First-principles data

When AgBa6O2 (space group C2/c) is calculated with DFT-r2SCAN (remark: without scattering by electrons; metallic, and in good metals electrons carry most of the heat; the lattice part leaves out scattering by electrons, so may be too high), the r2SCAN-BTE κl ∥ a at 300 K is 0.49 W/(m·K), the lattice thermal conductivity along the b axis at 300 K (BTE, r2SCAN) is 0.45 W/(m·K), the κL along c at 300 K (r2SCAN-BTE) is 0.52 W/(m·K), the κL (avg., isotopically pure, 300 K, r2SCAN-BTE) is 0.50 W/(m·K) and the r2SCAN Boltzmann-transport lattice thermal conductivity κl along the best-conducting direction at 300 K is 0.56 W/(m·K).
When Cu2AlBS4 (space group I-4) is calculated with r2SCAN+rVV10, the r2SCAN-BTE κl ∥ a at 300 K is 7.31 W/(m·K), the lattice thermal conductivity along the b axis at 300 K (BTE, r2SCAN) is 7.31 W/(m·K), the κL along c at 300 K (r2SCAN-BTE) is 8.37 W/(m·K), the phonon MFP at 50% of cumulative κL at 300 K from the Boltzmann transport equation with r2SCAN is 178.1 nm, the κL (avg., isotopically pure, 300 K, r2SCAN-BTE) is 7.73 W/(m·K) and the four-phonon scattering fraction for heat-carrying modes at 300 K from the Boltzmann transport equation with r2SCAN is 9.3 %.
We ran DFT-r2SCAN on Cd2MgO3 (space group Cmc21) and found that its r2SCAN-BTE κl ∥ a at 300 K is 6.72 W/(m·K), its lattice thermal conductivity along the b axis at 300 K (BTE, r2SCAN) is 8.37 W/(m·K), its κL along c at 300 K (r2SCAN-BTE) is 11.26 W/(m·K), its phonon MFP at 50% of cumulative κL at 300 K from the Boltzmann transport equation with r2SCAN is 73.4 nm, its κL (avg., isotopically pure, 300 K, r2SCAN-BTE) is 9.02 W/(m·K) and its four-phonon scattering fraction for heat-carrying modes at 300 K from the Boltzmann transport equation with r2SCAN is 10.3 %.
When BiBaSe3 (space group P212121) is calculated with DFT-r2SCAN, the r2SCAN-BTE κl ∥ a at 300 K is 0.52 W/(m·K), the lattice thermal conductivity along the b axis at 300 K (BTE, r2SCAN) is 0.37 W/(m·K), the κL along c at 300 K (r2SCAN-BTE) is 0.49 W/(m·K), the phonon MFP at 50% of cumulative κL at 300 K from the Boltzmann transport equation with r2SCAN is 15.6 nm, the κL (avg., isotopically pure, 300 K, r2SCAN-BTE) is 0.46 W/(m·K) and the four-phonon scattering fraction for heat-carrying modes at 300 K from the Boltzmann transport equation with r2SCAN is 12.2 %.
We ran DFT-r2SCAN on In2Se2S (space group I41md) and found that its r2SCAN-BTE κl ∥ a at 300 K is 1.40 W/(m·K), its lattice thermal conductivity along the b axis at 300 K (BTE, r2SCAN) is 1.40 W/(m·K), its κL along c at 300 K (r2SCAN-BTE) is 1.23 W/(m·K), its phonon MFP at 50% of cumulative κL at 300 K from the Boltzmann transport equation with r2SCAN is 37.7 nm, its κL (avg., isotopically pure, 300 K, r2SCAN-BTE) is 1.35 W/(m·K) and its four-phonon scattering fraction for heat-carrying modes at 300 K from the Boltzmann transport equation with r2SCAN is 38.4 %.
When Al2SrO4 (space group P21/m) is calculated with DFT-r2SCAN, the r2SCAN-BTE κl ∥ a at 300 K is 20.57 W/(m·K), the lattice thermal conductivity along the b axis at 300 K (BTE, r2SCAN) is 14.16 W/(m·K), the κL along c at 300 K (r2SCAN-BTE) is 10.25 W/(m·K), the phonon MFP at 50% of cumulative κL at 300 K from the Boltzmann transport equation with r2SCAN is 47.5 nm, the κL (avg., isotopically pure, 300 K, r2SCAN-BTE) is 14.93 W/(m·K) and the four-phonon scattering fraction for heat-carrying modes at 300 K from the Boltzmann transport equation with r2SCAN is 3.0 %.
We ran DFT-r2SCAN on InBiTe (space group Pnma) and found that its r2SCAN-BTE κl ∥ a at 300 K is 1.63 W/(m·K), its lattice thermal conductivity along the b axis at 300 K (BTE, r2SCAN) is 4.40 W/(m·K), its κL along c at 300 K (r2SCAN-BTE) is 0.94 W/(m·K), its phonon MFP at 50% of cumulative κL at 300 K from the Boltzmann transport equation with r2SCAN is 40.1 nm, its κL (avg., isotopically pure, 300 K, r2SCAN-BTE) is 2.34 W/(m·K) and its four-phonon scattering fraction for heat-carrying modes at 300 K from the Boltzmann transport equation with r2SCAN is 11.2 %.
When alpha-AlCaBaF7 is calculated with DFT-r2SCAN, the r2SCAN-BTE κl ∥ a at 300 K is 1.62 W/(m·K), the lattice thermal conductivity along the b axis at 300 K (BTE, r2SCAN) is 1.51 W/(m·K), the κL along c at 300 K (r2SCAN-BTE) is 1.40 W/(m·K), the phonon MFP at 50% of cumulative κL at 300 K from the Boltzmann transport equation with r2SCAN is 13.5 nm, the κL (avg., isotopically pure, 300 K, r2SCAN-BTE) is 1.50 W/(m·K) and the four-phonon scattering fraction for heat-carrying modes at 300 K from the Boltzmann transport equation with r2SCAN is 11.0 %.